Al2O3 on the As-terminated In0.5Ga0.5As(001) surface, Ga vacancy (charge +1; 8.4 Å into the In0.5Ga0.5As from the interface; nearest its centre are As at 0.1 Å, As at 2.4 Å and As at 2.4 Å) in a stack | PBEsol on HSE06 geometries (remark: atoms' shifts narrowly missed their lab check; one small model of the interface; the alloy is an ordered stand-in; atoms move off their sites) | initial-state In 3d binding-energy shift caused by the defect (mean over 2 atoms 4.1 Å from the defect's centre, the lower in value of 2 sorts there): 0.15 eV | initial-state In 3d binding-energy shift caused by the defect (mean over 2 atoms 4.1 Å from the defect's centre, the higher in value of 2 sorts there): 0.23 eV | initial-state In 3d binding-energy shift caused by the defect (one atom 4.2 Å from the defect's centre): 0.16 eV | initial-state Ga 2p binding-energy shift caused by the defect (one atom 4.3 Å from the defect's centre): 0.16 eV | initial-state In 3d binding-energy shift caused by the defect (one atom 4.3 Å from the defect's centre): 0.15 eV | initial-state As 3d binding-energy shift caused by the defect (mean over 2 atoms 4.6 Å from the defect's centre): 0.26 eV
amorphous Al2O3/amorphous In3GaZn2O8 heterostructure, O vacancy (charge 0; 6.8 Å into the amorphous In3GaZn2O8 from the interface; nearest its centre are O at 1.5 Å, Zn at 1.6 Å and Zn at 2.0 Å) in a stack | PBEsol on HSE06 geometries (remark: atoms' shifts narrowly missed their lab check; one small model of the interface; includes a wider rearrangement of the stack; atoms move off their sites) | initial-state In 3d binding-energy shift caused by the defect (one atom 3.3 Å from the defect's centre): 0.03 eV | initial-state O 1s binding-energy shift caused by the defect (one atom 3.4 Å from the defect's centre): 0.02 eV | initial-state Zn 2p binding-energy shift caused by the defect (one atom 3.6 Å from the defect's centre): -0.08 eV | initial-state Ga 2p binding-energy shift caused by the defect (one atom 3.8 Å from the defect's centre): -0.15 eV | initial-state O 1s binding-energy shift caused by the defect (one atom 3.8 Å from the defect's centre): -0.10 eV